C (Fd-3m), Se substituting for C, 1 in 54 by TASK (remark: doubtful: the moment doesn't fit the electron count, so bands are partly filled on this k-mesh) → calculated largest spacing between adjacent energy levels near the Fermi level 3.415 eV, calculated ε(lowest unoccupied) − ε(highest occupied) 0.000 eV [experiment: undoped C (diamond, Fd-3m): band gap = 5.33 eV (indirect)]
ordered GeS0.5Se1.5 (Cm), tellurium replacing selenium (site 3 of 3), dopant: Te, 16.7% by MGGAC → calculated largest spacing between adjacent energy levels near the Fermi level 1.611 eV, calculated ε(lowest unoccupied) − ε(highest occupied) 1.611 eV